## free-standing ZrO2 slab (parent phase: tetragonal P42/nmc, orientation: (101), cation layers: 5), planes indexed using lattice constants 3.6, 3.6, 5.2 Å, after adsorption of 2 H2O on each face of the 45 Å² cell
one-shot HSE06 on r²SCAN+rVV10 orbitals and geometries results
remark: not checked against measurements
energy relative to the bulk monoclinic (P21/c) phase and free H2O at 0 K: 181.4 meV per cation
energy of the crystal that it was cut from relative to the bulk monoclinic (P21/c) phase: 96.6 meV per cation

## a free-standing (001) film of 6 cation layers cut from monoclinic (P21/c) Hf0.5Zr0.5O2, Hf and Zr in alternate planes, with 2 H2O taken up on each face per 27 Å² cell
PBEsol on r²SCAN+rVV10 geometries results
remark: not checked against measurements
energy relative to the bulk monoclinic (P21/c) phase and free H2O at 0 K: -38.7 meV per cation
energy of the crystal that it was cut from relative to the bulk monoclinic (P21/c) phase: 0.1 meV per cation

## free-standing HfO2 slab (parent phase: tetragonal P42/nmc, orientation: (101), cation layers: 5), planes indexed using lattice constants 3.6, 3.6, 5.2 Å, after adsorption of 1 H2O on each face of the 45 Å² cell
one-shot HSE06 on r²SCAN+rVV10 orbitals and geometries results
remark: not checked against measurements
energy relative to the bulk monoclinic (P21/c) phase and free H2O at 0 K: 324.7 meV per cation
energy of the crystal that it was cut from relative to the bulk monoclinic (P21/c) phase: 155.5 meV per cation